Simulation summary

| Compound | Functional | Remark | Ead, free-atom reference (negative for exothermic adsorption) [eV] |
|---|---|---|---|
| single adsorbed cobalt atom on (0001)-oriented titanium strained 3% in biaxial tension | RPBE | the same calculation in r2SCAN+rVV10 missed its lab check on metal adatoms; the adatom is metastable, as it's lower once it enters or rearranges the surface; functionals disagree on its spin | -4.272 |